Computed values

Crystal & Space group & Method & Result \\
\hline
Bi$_9$Ba$_{11}$O$_{30}$ & P$\bar{1}$ & r2SCAN meta-GGA & 2p-projected electron count per O site in the occupied bands 5.1; band center ε_2p − E$_F$ of occupied O states -2.64 eV \\
SnPu$_3$Rb$_3$Te$_8$ & R$\bar{3}$m & r²SCAN+rVV10 & 4p-projected electron count per Rb site in the occupied bands 6.0; band center ε_4p − E$_F$ of occupied Rb states -11.45 eV; 6d-projected electron count per Pu site in the occupied bands 2.1; 5f-projected electron count per Pu site in the occupied bands 5.2; band center ε_5f − E$_F$ of occupied Pu states -1.04 eV; 5s-projected electron count per Sn site in the occupied bands 1.5 \\
CeIn2WO8 & Cmmm & r2SCAN meta-GGA & 5d-projected electron count per Ce site in the occupied bands 1.3; occupied Ce 5d band center relative to the valence band maximum -3.06 eV; 4f-projected electron count per Ce site in the occupied bands 0.9; occupied Ce 4f band center relative to the valence band maximum -1.31 eV; 5s-projected electron count per In site in the occupied bands 0.5; occupied In 5s band center relative to the valence band maximum -5.12 eV \\
Tl2Cu2ZrSe4 & C2/m & r2SCAN meta-GGA & 6s-projected electron count per Tl site in the occupied bands 1.9; occupied Tl 6s band center relative to the valence band maximum -5.44 eV; 6p-projected electron count per Tl site in the occupied bands 1.0; 3d-projected electron count per Cu site in the occupied bands 9.7; occupied Cu 3d band center relative to the valence band maximum -2.42 eV; 4d-projected electron count per Zr site in the occupied bands 2.7 \\
C6H16Cl6HfN2S2 & P21/c & r²SCAN+rVV10 & 2p-projected electron count per C site in the occupied bands 2.9; occupied C 2p band center relative to the valence band maximum -4.60 eV; 3p-projected electron count per S site in the occupied bands 4.0; occupied S 3p band center relative to the valence band maximum -2.73 eV; 3p-projected electron count per Cl site in the occupied bands 5.5; occupied Cl 3p band center relative to the valence band maximum -1.21 eV \\
Cr$_4$Y$_2$Ge$_3$C$_3$ & C2/c & r2SCAN meta-GGA & 2p-projected electron count per C site in the occupied bands 3.3; band center ε_2p − E$_F$ of occupied C states -3.80 eV \\
KDyP4O12 & C2/c & r2SCAN meta-GGA & 3p-projected electron count per K site in the occupied bands 6.0; occupied K 3p band center relative to the valence band maximum -11.10 eV; 5d-projected electron count per Dy site in the occupied bands 1.1; occupied Dy 5d band center relative to the valence band maximum -3.70 eV; 3p-projected electron count per P site in the occupied bands 1.1; occupied P 3p band center relative to the valence band maximum -5.77 eV \\
Ca2MnAlSe5 & Cmc21 & r2SCAN meta-GGA & 3d-projected electron count per Mn site in the occupied bands 5.3; band center ε_3d − E$_F$ of occupied Mn states -3.34 eV; 3p-projected electron count per Al site in the occupied bands 1.7; 4p-projected electron count per Se site in the occupied bands 5.0; band center ε_4p − E$_F$ of occupied Se states -2.72 eV \\
Zn$_3$AuNi$_2$ZrHf$_2$ & Amm2 & r2SCAN meta-GGA & 5d-projected electron count per Hf site in the occupied bands 3.4; band center ε_5d − E$_F$ of occupied Hf states -2.36 eV; 4d-projected electron count per Zr site in the occupied bands 3.4; band center ε_4d − E$_F$ of occupied Zr states -2.20 eV; 3d-projected electron count per Ni site in the occupied bands 8.8; band center ε_3d − E$_F$ of occupied Ni states -2.30 eV \\
YRb$_3$Sb$_2$O$_6$ & P$\bar{3}$m1 & r2SCAN meta-GGA & 4p-projected electron count per Rb site in the occupied bands 6.0; occupied Rb 4p band center relative to the valence band maximum -9.72 eV; 4d-projected electron count per Y site in the occupied bands 1.3; occupied Y 4d band center relative to the valence band maximum -2.68 eV; 5s-projected electron count per Sb site in the occupied bands 1.3; occupied Sb 5s band center relative to the valence band maximum -6.40 eV \\
PtIrHfSc & F$\bar{4}$3m & r2SCAN meta-GGA & 3d-projected electron count per Sc site in the occupied bands 1.8; band center ε_3d − E$_F$ of occupied Sc states -3.29 eV; 5d-projected electron count per Hf site in the occupied bands 2.9; band center ε_5d − E$_F$ of occupied Hf states -3.56 eV; 5d-projected electron count per Ir site in the occupied bands 8.0; band center ε_5d − E$_F$ of occupied Ir states -3.28 eV \\
PdHf$_2$Ge$_2$ & C2/m & r2SCAN meta-GGA & 5d-projected electron count per Hf site in the occupied bands 3.1; band center ε_5d − E$_F$ of occupied Hf states -2.55 eV; 4d-projected electron count per Pd site in the occupied bands 9.2; band center ε_4d − E$_F$ of occupied Pd states -4.23 eV; 4s-projected electron count per Ge site in the occupied bands 1.3; band center ε_4s − E$_F$ of occupied Ge states -9.79 eV \\
AuPd$_2$Ti & Pmmn & r2SCAN meta-GGA & 3d-projected electron count per Ti site in the occupied bands 2.7; band center ε_3d − E$_F$ of occupied Ti states -2.26 eV; 4d-projected electron count per Pd site in the occupied bands 9.3; band center ε_4d − E$_F$ of occupied Pd states -3.18 eV; 5d-projected electron count per Au site in the occupied bands 9.6; band center ε_5d − E$_F$ of occupied Au states -5.12 eV \\
ZnAuBa & C2/m & r2SCAN meta-GGA & 5p-projected electron count per Ba site in the occupied bands 6.0; band center ε_5p − E$_F$ of occupied Ba states -14.08 eV; 5d-projected electron count per Au site in the occupied bands 9.8; band center ε_5d − E$_F$ of occupied Au states -4.72 eV; 3d-projected electron count per Zn site in the occupied bands 10; band center ε_3d − E$_F$ of occupied Zn states -7.44 eV \\
SnZr$_5$P$_2$ & I4/mcm & r2SCAN meta-GGA & 3p-projected electron count per P site in the occupied bands 3.6; band center ε_3p − E$_F$ of occupied P states -4.04 eV \\
AgYBaSe$_3$ & P2$_1$/m & r²SCAN+rVV10 & 4d-projected electron count per Ag site in the occupied bands 9.8; occupied Ag 4d band center relative to the valence band maximum -3.93 eV; 5p-projected electron count per Ba site in the occupied bands 6.0; occupied Ba 5p band center relative to the valence band maximum -12.93 eV; 4d-projected electron count per Y site in the occupied bands 1.8; 4p-projected electron count per Se site in the occupied bands 5.0 \\